According to LDA, Fe5Co4Pt intermetallic (space group P4/mmm, no. 123) (under uniaxial strain of +1.2% in the [001] direction) has a density of states within about 0.2 eV of the Fermi level of 0.846 states/eV per atom, a spin polarisation near the Fermi level of -58.70 % and a largest spin moment on one atom of 2.799 μB.
At the LDA (VWN) level, α-neptunium shows a density of states within about 0.2 eV of the Fermi level of 2.088 states/eV per atom.
At the r2SCAN+SOC level, Zr3Ta3In2 (space group I4mm) (on the lattice of Ta3Nb3In2) shows a density of states within about 0.2 eV of the Fermi level of 0.708 states/eV per atom.
At the PBEsol level, Mn6ZnSn intermetallic (space group Pm, no. 6) shows a density of states within about 0.2 eV of the Fermi level of 1.095 states/eV per atom, a spin polarisation near the Fermi level of -9.83 % and a largest spin moment on one atom of 2.304 μB.
According to MN15-L, NiAgGa4 intermetallic (space group P4/mmm, no. 123) has a density of states within about 0.2 eV of the Fermi level of 0.336 states/eV per atom.
According to r²SCAN, the zirconium platinum silicide ZrPtSi (space group P6_3mc, no. 186) has a density of states within about 0.2 eV of the Fermi level of 0.227 states/eV per atom.
At the r2SCAN+SOC level, Sr2Au2InGa5 intermetallic (space group C2, no. 5) (same cell size and shape as Sr2Zn2InGa5) shows a density of states within about 0.2 eV of the Fermi level of 0.362 states/eV per atom.
At the LDA level, the copper tin telluride CuSn2Te3 (space group Immm, no. 71) shows a density of states within about 0.2 eV of the Fermi level of 0.416 states/eV per atom.
At the HSE06 level, dimanganese trisulfide (Mn2S3) (space group R-3c, no. 167) shows a density of states within about 0.2 eV of the Fermi level of 0.344 states/eV per atom and a largest spin moment on one atom of 3.461 μB.
According to LDA (VWN), Cr3Fe intermetallic (space group Pm-3n, no. 223) (remark: doubtful) has a density of states within about 0.2 eV of the Fermi level of 1.631 states/eV per atom.
At the LDA level, Hf3Sn2 intermetallic (space group P4/mbm, no. 127) shows a density of states within about 0.2 eV of the Fermi level of 0.769 states/eV per atom.
At the LDA level, TaPt7 intermetallic (space group Fm-3m, no. 225) shows a density of states within about 0.2 eV of the Fermi level of 0.928 states/eV per atom.
At the LDA level, BaRu2SiP (space group I4mm, no. 107) (under uniaxial strain of -3% in the [001] direction) shows a density of states within about 0.2 eV of the Fermi level of 0.364 states/eV per atom, an energy relative to the unstrained cell of 3.634 meV/atom and a uniaxial stress, positive in tension of -2.075 GPa.
At the vdW-DF-C09 level, the copper indium antimonide Cu3In2Sb (space group Amm2, no. 38) shows a density of states within about 0.2 eV of the Fermi level of 0.336 states/eV per atom.
At the optB88-vdW level, NbHf2Te3SSe2 (space group Cm, no. 8) shows a density of states within about 0.2 eV of the Fermi level of 0.478 states/eV per atom.
At the optB88-vdW level, Cr2Ru intermetallic (space group Fd-3m, no. 227) (3 GPa) shows a density of states within about 0.2 eV of the Fermi level of 0.752 states/eV per atom.
At the MS0 level, the tantalum niobium carbide TaNbC2 (space group P-6m2, no. 187) (5 GPa) shows a density of states within about 0.2 eV of the Fermi level of 0.369 states/eV per atom and a mean Fermi velocity of 4.686 10⁵ m/s.
At the SCAN+rVV10 level, ScAsTe (space group P4/nmm, no. 129) shows a density of states within about 0.2 eV of the Fermi level of 0.359 states/eV per atom.
According to SCAN+rVV10, Ta2W4Mo intermetallic (space group R-3m, no. 166) (under uniaxial strain of -1.2% in the [0001] direction) has a density of states within about 0.2 eV of the Fermi level of 0.390 states/eV per atom.
At the r2SCAN+rVV10 level, the strontium mercury phosphide SrHg2P2 (space group P-3m1, no. 164) shows a density of states within about 0.2 eV of the Fermi level of 0.041 states/eV per atom.
At the PBEsol level, hafnium(III) nitride (HfN) (space group P-62m, no. 189) (-1.5% isotropic strain within the (0001) plane) (remark: doubtful: the average over energy may be far from the value at the Fermi level itself, and can even change the other way) shows a density of states within about 0.2 eV of the Fermi level of 0.554 states/eV per atom.
According to r²SCAN, the yttrium nickel phosphide YNi2P2 (space group Fddd, no. 70) has a density of states within about 0.2 eV of the Fermi level of 0.343 states/eV per atom.
At the LDA level, the titanium molybdenum nickel silicide TiMoNiSi3 (space group Amm2, no. 38) shows a density of states within about 0.2 eV of the Fermi level of 0.729 states/eV per atom.
According to BEEF-vdW, AuSbSe (space group C2/m, no. 12) (4 GPa) has a density of states within about 0.2 eV of the Fermi level of 0.269 states/eV per atom.
According to vdW-DF, the zirconium palladium silicide Zr2PdSi2 (space group Immm, no. 71) (remark: doubtful: the average over energy may be far from the value at the Fermi level itself, and can even change the other way) has a density of states within about 0.2 eV of the Fermi level of 0.681 states/eV per atom.
At the MS-PBEl level, the nickel nitride Ni3N2 (space group R-3c, no. 167) (same cell size and shape as Cr3N2) shows a density of states within about 0.2 eV of the Fermi level of 0.970 states/eV per atom.
At the PBEsol level, Ti4ZrC2Se (space group P-6m2, no. 187) shows a density of states within about 0.2 eV of the Fermi level of 0.413 states/eV per atom.
At the PBEsol level, MnP-type iridium monosilicide (space group Pnma, no. 62) (+1.5% isotropic strain within the (001) plane) shows a density of states within about 0.2 eV of the Fermi level of 0.464 states/eV per atom, an energy relative to the unstrained cell of 7.025 meV/atom and a mean in-plane stress, positive in tension of 5.287 GPa.
At the PBEsol level, Th2CrSnN2As2 (space group P-4m2, no. 115) shows a density of states within about 0.2 eV of the Fermi level of 0.510 states/eV per atom, a spin polarisation near the Fermi level of -31.08 % and a largest spin moment on one atom of 3.022 μB.
At the TPSS level, the yttrium manganese oxide YMn2O6 (space group P-31m, no. 162) shows a density of states within about 0.2 eV of the Fermi level of 0.533 states/eV per atom, a spin polarisation near the Fermi level of 100 % and a largest spin moment on one atom of 2.403 μB.
According to SOGGA11, RbTlRuF6 (space group F-43m) (remark: doubtful: the average over energy may be far from the value at the Fermi level itself, and can even change the other way) has a density of states within about 0.2 eV of the Fermi level of 0.907 states/eV per atom.
According to r²SCAN, the manganese iridium germanide MnIr2Ge (space group Fm-3m, no. 225) has a density of states within about 0.2 eV of the Fermi level of 0.307 states/eV per atom, a mean Fermi velocity of 5.131 10⁵ m/s, a spin polarisation near the Fermi level of 95.36 % and a largest spin moment on one atom of 3.749 μB.